Simulation summary

* the a fault with a vector of about [0.44 -0.38 0.5], which began as the Al-rich antiphase boundary on (2 1 0) with displacement vector 1/2[1 -1 1] in CsCl-type OsAl: PBEsol + Landauer transport (remark: the same calculation in r2SCAN missed its lab check on pure metals' clean boundaries; it slid to another displacement vector as it relaxed) AR 1.95 fΩ m², average probability of electron reflection 72.4 %, specific Landauer conductance (per unit area) 0.3707 ×10¹⁵ S/m²